{"compound": "hexagonal TiPdNiAl", "space_group": "P6̄m2, no. 187", "system": "+2% biaxial strain in the (10-10) plane", "method": "PBEsol", "total energy per atom referenced to zero strain [meV atom⁻¹]": 9.027, "mean in-plane stress (negative in compression) [GPa]": 5.008}